Simulation summary

At the HISS level, Ge_Zr in monoclinic ZrO2 (space group P21/c) (N↑ − N↓ equivalent to 0 μB at q = 0 and 1 μB at q = -1) (remark: one charge is never the lowest (negative U)) shows a mass-weighted atomic displacement between the relaxed 0 and -1 charge states of 4.89 amu^½ Å and a largest atomic displacement between the 0 and -1 charge states of 0.58 Å.
According to B2GP-PLYP-D3(BJ)//ωB97X-D3(BJ), the gas-phase dissociative ionization e⁻ + AlMe2(NiPr2) → AlMe2⁺ + NiPr2 + 2 e⁻ (remark: not checked against measurements) has a thermochemical threshold at 0 K of 10.10 eV.